Ca$_2$NbO$_6$Rh in P2$_1$/c | DFT (r2SCAN) (remark: without LO-TO splitting) | top zone-centre optical mode 785 1/cm
NaGaTe2 in I4/mcm | r2SCAN+rVV10 | avg. on-site spring constant k of Na 14 N/m | avg. on-site spring constant k of Ga 122 N/m | avg. on-site spring constant k of Te 89 N/m